Crystal  Symmetry  Theory  Ferroelectric double-well depth [meV atom⁻¹]  Energy barrier for polarization reversal [meV atom⁻¹]
SrCa3Zr4O12  R3  r2SCAN, an upper bound  13.8  13.8